With r2SCAN, we obtain for In migration by the interstitial mechanism in cubic Sc2O3 in Ia-3 (path: the lowest for long-range travel, charge +1) (remark: a rival form or path lies close; not checked against measurements) a migration energy E$_m$ at ΔV/V$_0$ = -1.5% (hydrostatic) of 1.615 eV, a migration energy E$_m$ at ΔV/V$_0$ = +1.5% (hydrostatic) of 1.298 eV, a minimum hopping barrier among orientations at ε$_{biaxial}$ = -2% in the (001) plane of 1.715 eV, a minimum hopping barrier among orientations at ε$_{biaxial}$ = +2% in the (001) plane of 1.201 eV, a minimum hopping barrier among orientations at ε = -1% under uniaxial stress σ ∥ [110] of 1.474 eV and a minimum hopping barrier among orientations at ε = +1% under uniaxial stress σ ∥ [110] of 1.368 eV.
With r2SCAN, we obtain for diffusion of the $\mathrm{Ga_{Y}}$-$\mathrm{V_{Y}}$ complex in cubic yttrium(III) oxide in Ia$\bar{3}$, cubic (path: the lowest for long-range travel, charge -3) (remark: a rival form or path lies close; not checked against measurements) a migration energy E$_m$ at ΔV/V$_0$ = -1.5% (hydrostatic) of 2.397 eV, a migration energy E$_m$ at ΔV/V$_0$ = +1.5% (hydrostatic) of 2.170 eV, a minimum hopping barrier among orientations at ε$_{biaxial}$ = -2% in the (001) plane of 2.275 eV, a minimum hopping barrier among orientations at ε$_{biaxial}$ = +2% in the (001) plane of 2.112 eV, a minimum hopping barrier among orientations at ε = -1% under uniaxial stress σ ∥ [110] of 2.269 eV and a minimum hopping barrier among orientations at ε = +1% under uniaxial stress σ ∥ [110] of 2.316 eV.